[r²SCAN+rVV10] MgSiO3 (amorphous), reaction Mg-O + H2 → Mg-H + H-O of one molecule with one Mg-O bond, at one 2.02 Å bond picked for a low product, with the attacked Mg bonded to 5 O, and the leaving O to 1 Si and 2 Mg at angles of 91° and 137° to the bond, at the transition state (remark: a learned potential made the glass; other bonds change too): q_Bader(attacked Mg) = 1.69 e, QTAIM charge of the leaving O atom = -1.50 e, Bader effective charge of the attacking H atom from the molecule = -0.72 e, QTAIM charge of the transferred H atom = 0.61 e